When a C atom (in CH3; bonded to 3 H, and to Si of the surface) of reacted AlMe2(OiPr) (split into C4H10AlFO (with F from the slab, on F) and CH3 (on Si)) on β-Si3N4(0001) with 6.0 F and 6.0 NH per nm² (coverage 0.67 per nm²) is calculated with HSE06 ΔSCF on r²SCAN+rVV10 geometries (remark: its lab check passed, but had no case like this; other products may be lower), the C 1s core ionization energy (relative to the vacuum level of the surface with no adsorbate, calibrated using one experimental peak) is 289.24 eV.
When a C atom (bonded to 2 F and 2 C; one of 4 alike) of intact adsorbed octafluorocyclobutane on bare alpha-Al2O3 (0001) (coverage 0.73 per nm²) is calculated with HSE06 ΔSCF on r²SCAN+rVV10 geometries (remark: its lab check passed, but had no case like this; less sure, as electrons probably drifted into a level that the hole pulls down), the C 1s core ionization energy (relative to the vacuum level of the surface with no adsorbate, calibrated using one experimental peak) is 297.30 eV.
When a C atom (bonded to 3 H and Al; one of 2 alike) of intact adsorbed AlMe2Cl on amorphous SiO2 with a surface OH density of 4.1 nm⁻² (coverage 0.69 per nm²) is calculated with HSE06 ΔSCF on r²SCAN+rVV10 geometries (remark: its lab check passed, but had no case like this; one small patch, and a learned potential made the glass; the surface is metastable, as it has a lower form), the C 1s core ionization energy (relative to the vacuum level of the surface with no adsorbate, calibrated using one experimental peak) is 288.54 eV.
We ran r²SCAN ΔSCF on r²SCAN+rVV10 geometries on a C atom (in C6H18N3Si; bonded to 3 H and N; one of 6 alike) of reacted SiH(NMe2)3 (split into C6H18N3Si (on O) and H (on Ru)) on (2×2)-O_hcp/Ru(0001) at θ_O = 0.25 (coverage 0.99 per nm²) (remark: its lab check passed, but had no case like this; other products may be lower; the hole is probably overscreened in this small cell) and found that its C 1s binding energy (referenced to the Fermi level, calibrated to one measured line) is 286.17 eV.
When a C atom (bonded to 3 H and N; one of 3 alike) of intact adsorbed NMe3 on hydroxylated monoclinic HfO2(-111), with 2.3 terminal OH and 2.3 bridging OH per nm² (coverage 0.76 per nm²) is calculated with r²SCAN ΔSCF on r²SCAN+rVV10 geometries (remark: its lab check passed, but had no case like this), the C 1s core ionization energy (relative to the vacuum level of the surface with no adsorbate, calibrated using one experimental peak) is 290.51 eV.
When a C atom (in a molecule with no bond to the surface; bonded to 3 H and N; one of 2 alike) of intact adsorbed SiMe3(NMe2) on Si(100)-(2×1) slab with one OH at the same end of every dimer in a row and one H at the opposite end (coverage 0.85 per nm²) is calculated with r²SCAN ΔSCF on r²SCAN+rVV10 geometries (remark: its lab check passed, but had no case like this), the C 1s core ionization energy (relative to the vacuum level of the surface with no adsorbate, calibrated using one experimental peak) is 290.37 eV.